r2SCAN+SOC gives Sn5GeSi3C (space group #8) (at 1.5 GPa) a volume of 24.4 Å³/atom.

DFT-PBEsol predicts that Cu2As (space group #225) has a bulk modulus of 115 GPa.

DFT-r2SCAN predicts that CsRb5Au2Br4 (space group #12) has a heat of formation of -1.47 eV atom⁻¹.

DFT-PBEsol predicts that YCd2AsO6 (space group R3) has a lowest zone-center optical phonon frequency (negative if imaginary) of 79.51 cm⁻¹, a ⟨ε∞⟩ of 4.801, a direction-averaged n(0) of 2.191 and a birefringence (ne − no) of -0.059.

DFT-r2SCAN gives GaAlN2 (space group #59) (-2% biaxial strain in the (100) plane) a ΔE vs. the undeformed cell of 15.23 meV/atom and a mean biaxial stress (tension positive) of -13.95 GPa.

DFT-HSE06 predicts that MgZn3Se4 (space group #38) (remark: doubtful: it includes the strain energy of another functional's geometry) has a mixing enthalpy with respect to P42/mnm MgSe and P42/mnm ZnSe of 9.097 meV/atom.

r2SCAN+SOC predicts that TaSi (space group #62) (-0.5% uniaxial strain along [001]) has a theoretical Eg of 0.00 eV.

DFT-PBEsol gives Sr3Ti2SnO9 (space group P-3m1) a theoretical Eg of 2.55 eV.

PET-MAD-S 1.6 (machine-learned potential) predicts that TiAgAl3 (space group P3m1) has a heat of formation of -0.05 eV atom⁻¹.

LAK gives MoCuNi2 (space group #139) a volume of 12.5 Å³/atom.

DFT-r2SCAN predicts that AgCd2InSe2S2 (space group #42) has a heat of formation of -0.68 eV atom⁻¹.

DFT-r2SCAN predicts that K2Ba2BiSb (space group #115) (-2.25% biaxial strain in the (100) plane, other dimensions held) has a theoretical min. direct gap of 1.382 eV.

DFT-HSE06 predicts that TiZnIn2 (space group #123) has a theoretical Eg of 0.00 eV.

r2SCAN+SOC gives ZrNbMo2Ge2 (space group #99) a heat of formation of -0.43 eV atom⁻¹.

TM gives Cu4Ni2Sn3Sb3 (space group #155) (remark: doubtful: the cell isn't fully relaxed) a density of states N(E) averaged over approximately EF ± 0.4 eV of 0.390 states/eV per atom and a mixing enthalpy with respect to P-6m2 Ni2SnSb and P-6m2 Cu2SnSb of -0.449 meV/atom.

DFT (LDA) gives Y2MoO6 (space group #121) (on the lattice of Lu2MoO6) a theoretical Eg of 3.61 eV.